formula	symmetry	method	result
In<sub>3</sub>Ga<sub>4</sub>P<sub>4</sub>As<sub>3</sub>	R3m	r2SCAN+rVV10	ΔE<sub>f</sub> -0.37 eV per atom
Ti<sub>3</sub>InN	Pmmm	GGA-PBEsol	D(E) averaged from about 0.2 eV below to about 0.2 eV above E<sub>F</sub> 0.735 states/eV per atom; polycrystalline shear modulus in the Voigt-Reuss-Hill approximation 59.51 GPa; isotropic Young's modulus in the Voigt–Reuss–Hill (VRH) scheme 156.1 GPa; isotropically averaged Drude plasma energy 2.839 eV; product of resistivity and electron mean free path, averaged over directions 15.30 10⁻¹⁶ Ω m²; Poisson's ratio (Voigt–Reuss–Hill average) 0.311
Mg3RuGa3Ge2	P-62m	HSE	D(E) averaged from about 0.2 eV below to about 0.2 eV above E<sub>F</sub> 0.205 states/eV per atom
BaZnSn	Cmcm	r2SCAN+SOC	D(E) averaged from about 0.4 eV below to about 0.4 eV above E<sub>F</sub> 0.289 states/eV per atom